tetragonal InHCl in No. 139
functional: r2SCAN
remark: doubtful: two programs disagree under PBEsol
mean atomic volume: 27.1 Å³ per atom

monoclinic ordered Sn$_{0.5}$Ge$_{0.5}$Se$_2$ in No. 5
functional: r2SCAN
max. Γ phonon freq. (computed cell): 295.5 cm^-1
energy of mixing ΔE$_{mix}$ (reference states: GeSe$_2$ and SnSe$_2$, both in space group I$\bar{4}$2d): -1.800 meV/atom

NaK2OCl in P4/mbm
functional: PBEsol
VRH shear modulus G: 15.61 GPa
Young's modulus E in the Hill approximation: 38.66 GPa
elastic stiffness c11: 41.85 GPa
elastic stiffness c12: 19.59 GPa
elastic stiffness c13: 9.87 GPa

rhombohedral CoFeO$_3$ in No. 161, same cell size and shape as TiFeO$_3$
functional: PBEsol
remark: without LO-TO splitting
maximum zone-center phonon frequency (no LO-TO splitting): 505 cm^-1

tetragonal BeMgSn$_2$Sb$_4$ in No. 121
functional: HSE06
calculated lowest direct bandgap: 0.477 eV

La2AlGaO6 in R-3
functional: r2SCAN
effective mass of electrons: 1.20 m0

tetragonal Nb$_2$RuNi in No. 123
functional: PBEsol
density of states N(E) averaged over approximately E$_F$ ± 0.2 eV: 0.864 states/eV per atom
mean Fermi speed: 5.030 10⁵ m/s
VRH shear modulus G: 68.79 GPa
Young's modulus E in the Hill approximation: 187.7 GPa
elastic stiffness c11: 267.1 GPa
elastic stiffness c12: 207.2 GPa

tetragonal SnSi$_6$C in No. 111, (001) biaxial strain, ε = +2.4%
functional: r2SCAN
strain along the (001) plane normal: -2.147 %

monoclinic Sc$_2$In$_2$GaN$_5$ in No. 12
functional: PBEsol
remark: doubtful
effective mass of electrons: 0.19 m0

monoclinic RuCu$_2$Al$_2$ in No. 8
functional: PBEsol
lowest zone-center optical phonon frequency (negative if imaginary): 136.3 cm^-1
electron-phonon coupling strength λ: 0.281
conduction-electron mean free path at 300 K: 7.170 nm

tetragonal MgAg$_2$GeS$_4$ in No. 111
functional: r2SCAN
remark: without LO-TO splitting
maximum zone-center phonon frequency (no LO-TO splitting): 361 cm^-1

rhombohedral YHBrI in No. 160
functional: rVV10
unit-cell parameter a: 3.935 angstrom
lattice parameter c: 22.05 angstrom
mass density: 4.998 g/cm3
mean nearest-neighbor separation: 2.658 angstrom

AgZr in P-3m1
functional: PBEsol
calculated band gap E$_g$: 0.00 eV

hexagonal Ni$_3$InSn$_2$ in No. 191
functional: LDA
remark: doubtful
density of states N(E) averaged over approximately E$_F$ ± 0.2 eV: 0.358 states/eV per atom

tetragonal Sn$_4$CdS$_3$Se$_2$ in No. 107
functional: SevenNet-0 (machine-learned potential)
heat of formation: -0.44 eV per atom

rhombohedral Ba$_2$CdCu in No. 160, same cell size and shape as Ba$_2$AgCu
functional: r2SCAN
mean nearest-neighbor separation: 3.065 angstrom
average nearest-neighbor distance at the 3-coordinate Cd site: 2.677 angstrom